Simulation summary

| crystal | symmetry | system | method | work function [eV] | measured |
|---|---|---|---|---|---|
| orthorhombic FeB | Cmcm | (100) slab, 8.5 Å thick layer | LDA | 4.82 | FeB (Pnma): work function = 3.6 eV |
| tetragonal Mg3Zr4 | I4/mmm | (101) slab, 9.1 Å thick layer | HSE | 3.31 | - |
| tetragonal Y2ZrP3 | I4/mmm | (100) slab, 5.8 Å thick layer | r2SCAN+SOC | 3.69 | - |
| NaOsO3 | Pnma | (001) surface, 10.6 Å film | TM | 4.60 | - |